| Formula | Case | Method | Remark | Result |
|---|---|---|---|---|
| single F adsorbate per surface cell on the (110) surface of CsCl-type OsAl | simulation cell covering 102 Å² of surface | DFT (r2SCAN) | the bare face reconstructs in this cell | mean Al-F bond length between added atoms and the substrate 1.67 Å |
| CsCl-structured NiAl(110) dosed with 7.5 F atoms per nm² at random positions and annealed | averaged over 2 configurations, surface cell area 93 Å² | DFT (r2SCAN) | - | mean Al-F bond length between added atoms and the substrate 1.81 Å; mean Ni-F bond length between added atoms and the substrate 2.11 Å |
| Al-terminated C2/m CuAl(001) with one adsorbed F atom per cell | cut with its top layer 0.22 Å above the next (Al) layer, termination variant 1, 146 Å² surface cell, cell with β = 125° | DFT (r2SCAN) | the bare face reconstructs in this cell | mean Al-F bond length between added atoms and the substrate 1.67 Å |